* second transition state in the aqueous cleavage of the Si-O bond of Si(OH)3-OGe(OH)3 (a cluster model of SiGe's oxide) by F⁻ with NH4⁺, 3 further explicit waters, etchant at 1 mol/L, its parts already together, associative path; at this point: Si-O breaks: ωB97M-V/SMD//B3LYP-D4 Si-O Wiberg bond order (bond to the leaving group) 0.21, intrinsic atomic orbital charge on the central Si 1.94 e, intrinsic atomic orbital charge on the leaving O -0.97 e
* the gas-phase oxidative addition Ir(MeCp) + SiHCl3 → IrH(SiCl3)(MeCp): ωB97X-D3(BJ) (remark: an atom bridges the metal and another atom in the product) Si-H distance (broken bond, in the product) 2.46 Å, Si-H Mayer bond order (broken bond, in the product) 0.10, Ir-Si distance (new bond in the product) 2.22 Å, Ir-Si Mayer bond order (new bond in the product) 1.09, Ir-H distance (new bond in the product) 1.59 Å, Ir-H Mayer bond order (new bond in the product) 0.84